Simulation summary

r2SCAN meta-GGA gives Cl on C's site in 4H-SiC in P63mc (on the hexagonal site of C, net spin 1 μB at charge +2 and 0 μB at charge +1) (remark: the spin is unsure; such values missed their lab check) an E_rel (q = +2, from the q = +1 geometry) of 0.39 eV, a S (q = +2, from the q = +1 geometry) of 6.3, an effective vibrational energy ħΩ of the charge +2 state along the +2/+1 configuration coordinate of 55 meV, an E_rel (q = +1, from the q = +2 geometry) of 0.27 eV, a S (q = +1, from the q = +2 geometry) of 4.3 and an effective vibrational energy ħΩ of the charge +1 state along the +2/+1 configuration coordinate of 52 meV. HSE06 hybrid DFT gives a substitutional silver impurity at the silicon site (Ag_Si) in low quartz (O2Si) (charge -2, spin 1/2, about C2 symmetry, nucleus: Ag with 4 O at 1.98 to 2.19 Å, part of the defect and with the most spin) (remark: transition-metal guests' couplings missed their lab check; the orbital term is left out, and may be large) a ¹⁰⁷Ag isotropic hyperfine parameter A_iso of -33.9 MHz and an anisotropic ¹⁰⁷Ag hyperfine constant b (A∥ = a + 2b) of -38.3 MHz.